Simulation summary

formula; space group; case; functional; result
MgLa2YO; P4/mmm; neutral La vacancy, 30-atom cell, from the pure elements; PBEsol; defect formation energy 2.0 eV
PbCo2F6; P-31m; neutral Co interstitial, 27-atom cell; WC; calculated highest occupied to lowest unoccupied eigenvalue gap 0.093 eV
TiMo3 (110) surface; Fm-3m; 11.0 Å thick; r2SCAN+SOC; surface energy σ 2.7 J/m^2
TiPt8; I4/mmm; -; OFR2; DOS within ~0.4 eV of EF 0.834 states/eV per atom
Li2SrGeS4 (100) surface; I-42m; 9.8 Å thick; SOGGA; EA 4.0 eV
Sr4TaTi3O12; Im-3m; neutral boron interstitial, 40-atom supercell, elemental reference states; MACE-MPA-0 (machine-learned potential); defect formation energy 5.2 eV
NbCuTe2 (001) surface; P21/m; 13.8 Å thick; HSE06; calculated band gap Eg 0.0 eV
Ta3Ti2WRu6; Imm2; -; r2SCAN; E_f -0.5 eV/atom